## 2H-WSe2 [P63/mmc], +2.4% biaxial strain in the (0001) plane
PBE+D3(BJ) results
strain energy: 15.46 meV atom⁻¹
mean in-plane stress σ_∥ (positive = tensile): 5.155 GPa

## In2GaAsSb2 [Imm2], +2.25% uniaxial strain along [010]
PET-OMAD-S+D3(BJ) (machine-learned potential) results
strain energy: 2.805 meV atom⁻¹
stress along the uniaxial loading direction (positive for tension): 1.335 GPa

## GeO2 [I-4m2, #119], biaxially strained by +2% in the (100) plane, cell otherwise fixed
DFT (PBE) results
strain energy: 2.155 meV atom⁻¹
mean in-plane stress σ_∥ (positive = tensile): 1.164 GPa

## Zn2CdPtSc2 [Amm2, #38], [100], [010] shear strain component = +2.4%
PET-OMAD-S (machine-learned potential) results
strain energy: 1.490 meV atom⁻¹
shear stress: 1.165 GPa

## β-VLi3O4, +1.6% strain applied along the [010] axis
DFT (PBE) results
strain energy: 0.637 meV atom⁻¹
stress along the uniaxial loading direction (positive for tension): 1.391 GPa

## Fe2GeS4 [Fd-3m, #227], biaxial ε_∥ = +0.8%, (001) plane
PET-OMat-S (machine-learned potential) results
strain energy: 1.247 meV atom⁻¹
mean in-plane stress σ_∥ (positive = tensile): 1.538 GPa

## GeSiO4 [I-4, #82], -1% strain applied along the [100] axis
MACE-MPA-0 (machine-learned potential) results
strain energy: 0.289 meV atom⁻¹
stress along the uniaxial loading direction (positive for tension): -0.560 GPa

## ZrBeSi [P63/mmc], -1% biaxial strain in the (11-20) plane
DFT (PBEsol) results
strain energy: 3.102 meV atom⁻¹
mean in-plane stress σ_∥ (positive = tensile): -3.454 GPa